Calculated properties

We ran SevenNet-0 (machine-learned potential) on TaNbP2 [No. 25] and found that its lowest optical phonon at the zone centre (negative if imaginary) is 63.40 cm⁻¹.
When Zr2TaC2N [No. 139] is calculated with PET-MAD-S 1.6 (machine-learned potential), the lowest optical phonon at the zone centre (negative if imaginary) is 113.5 cm⁻¹.
When Ni9Al2Ge [No. 164] is calculated with SevenNet-l3i5 (machine-learned potential), the lowest optical phonon at the zone centre (negative if imaginary) is 95.84 cm⁻¹.
When InGa3AlAs5 [No. 8] is calculated with PET-OMAD-S (machine-learned potential), the lowest optical phonon at the zone centre (negative if imaginary) is 47.44 cm⁻¹.
We ran SevenNet-l3i5 (machine-learned potential) on CoPtSi4 [No. 166] and found that its lowest optical phonon at the zone centre (negative if imaginary) is 73.72 cm⁻¹.
We ran PET-OMat-S (machine-learned potential) on PtInGa [No. 216] and found that its lowest optical phonon at the zone centre (negative if imaginary) is 118.5 cm⁻¹.
We ran MACE-MPA-0+D3(BJ) (machine-learned potential) on Ga2Al2GeO8 [C2/m] and found that its lowest optical phonon at the zone centre (negative if imaginary) is 111.4 cm⁻¹.
We ran SevenNet-0 (machine-learned potential) on Ni2GeSi [P21/m] and found that its lowest optical phonon at the zone centre (negative if imaginary) is 90.39 cm⁻¹.
We ran MACE-MPA-0 (machine-learned potential) on ScZnInO4 [No. 160] and found that its lowest optical phonon at the zone centre (negative if imaginary) is 77.65 cm⁻¹.
When Li2AgSb [No. 63] is calculated with PBE, the lowest optical phonon at the zone centre (negative if imaginary) is 29.24 cm⁻¹.
When InGa4As5 [No. 160] is calculated with PBE, the lowest optical phonon at the zone centre (negative if imaginary) is 35.78 cm⁻¹.
When Hf2ZrS2Se4 [No. 8] is calculated with MACE-MPA-0+D3(BJ) (machine-learned potential), the lowest optical phonon at the zone centre (negative if imaginary) is 50.26 cm⁻¹.
When PbGeBr2I2 [P2/m] is calculated with rVV10, the lowest optical phonon at the zone centre (negative if imaginary) is -40.58 cm⁻¹.
We ran PBE on W2MoSi6 [No. 12] and found that its lowest optical phonon at the zone centre (negative if imaginary) is 157.6 cm⁻¹.
We ran PET-OMAD-S (machine-learned potential) on Ti2AgCu [P4mm] and found that its lowest optical phonon at the zone centre (negative if imaginary) is 151.0 cm⁻¹.
When FeTi2S2Se2 [No. 12] is calculated with PET-OMat-S (machine-learned potential), the lowest optical phonon at the zone centre (negative if imaginary) is 113.9 cm⁻¹.
When BiSbSTe2 [C2/m] is calculated with PBE+D3, the lowest optical phonon at the zone centre (negative if imaginary) is 41.45 cm⁻¹.
When ZrSnS2Se2 [No. 6] is calculated with rev-vdW-DF2, the lowest optical phonon at the zone centre (negative if imaginary) is 36.91 cm⁻¹.
When Y2AlSnSi2 [No. 12] is calculated with PET-OMat-S (machine-learned potential), the lowest optical phonon at the zone centre (negative if imaginary) is 99.98 cm⁻¹.
We ran PET-OMat-S (machine-learned potential) on Ni2AsI [No. 187] and found that its lowest optical phonon at the zone centre (negative if imaginary) is 56.59 cm⁻¹.
When Li2CoTiO4 [No. 12] is calculated with rigid-ion Morse (force field), the lowest optical phonon at the zone centre (negative if imaginary) is 158.5 cm⁻¹.
We ran PET-OMat-S (machine-learned potential) on NiIn4 [Ccce] and found that its lowest optical phonon at the zone centre (negative if imaginary) is 20.54 cm⁻¹.
We ran PBEsol on Al5AsSb4 [No. 160] and found that its lowest optical phonon at the zone centre (negative if imaginary) is 37.27 cm⁻¹.
We ran PET-OMAD-S+D3(BJ) (machine-learned potential) on SnPtS3Se [No. 6] and found that its lowest optical phonon at the zone centre (negative if imaginary) is 94.85 cm⁻¹.
We ran PBEsol on In3PAsSb [No. 156] and found that its lowest optical phonon at the zone centre (negative if imaginary) is 29.29 cm⁻¹.
We ran PBEsol on TaNbC [No. 156] and found that its lowest optical phonon at the zone centre (negative if imaginary) is 149.1 cm⁻¹.
We ran PBE on ScCuTe2 [No. 156] and found that its lowest optical phonon at the zone centre (negative if imaginary) is 66.71 cm⁻¹.
We ran PET-OMat-S (machine-learned potential) on Ni3Sn2Sb2 [C2/m] and found that its lowest optical phonon at the zone centre (negative if imaginary) is 87.91 cm⁻¹.
When Fe2Ni3 [No. 71] is calculated with PET-OMat-S (machine-learned potential), the lowest optical phonon at the zone centre (negative if imaginary) is 116.0 cm⁻¹.
When Hg2ZnSTe2 [Imm2] is calculated with PBEsol, the lowest optical phonon at the zone centre (negative if imaginary) is 14.49 cm⁻¹.
When IrCuAl2 [No. 186] is calculated with PET-OMat-S (machine-learned potential), the lowest optical phonon at the zone centre (negative if imaginary) is 58.04 cm⁻¹.
When Cu2STe [No. 99] is calculated with PBE+D3(BJ), the lowest optical phonon at the zone centre (negative if imaginary) is 107.2 cm⁻¹.